formula	system	functional	remark	result
amorphous In-Ga-Zn oxide (In:Ga:Zn = 1:4:1)	O atom (neighbours Ga at 1.84 Å (which has 4 O), Ga at 1.87 Å (4 O), Ga at 2.04 Å (6 O)), defect-free, quenched sample 3	LAK ΔSCF on r²SCAN geometries	not checked against measurements; a learned potential made the glass	ΔE_B(O 1s) with respect to the pristine-film O average 0.00 eV
amorphous HfO2 with 6.7 OH per nm²	O atom (bonded to S; accepting an H bond from O) of intact adsorbed SO2, coverage 0.84 per nm²	PBEsol ΔSCF on r²SCAN+rVV10 geometries	not checked against measurements; one small patch, and a learned potential made the glass	O 1s binding energy shift relative to O bonded to S in gas-phase SO₂ -4.22 eV